Calculated properties

bare (010) surface of NiSi (space group Pnma, b < a and b < c), surface Si atom (bonded to 4 Ni and Si, and to C of the adsorbate; 0.2 Å above the adsorbate-free surface's top heavy atom) beside reacted AlMe2(OiPr) (split into C4H10AlO (on Ni and Si) and CH3 (on Si)), adsorbed at a surface density of 0.44 × 10¹⁴ per cm² by r2SCAN+rVV10 (remark: the thin slab distorts; the surface is metastable, as it has a lower form; other products may be lower) => shortest bond length Si-Ni 2.23 Å, longest bond length Si-Ni 2.49 Å, bond length Si-Si 2.50 Å, bond length Si-C (to the adsorbate) 1.89 Å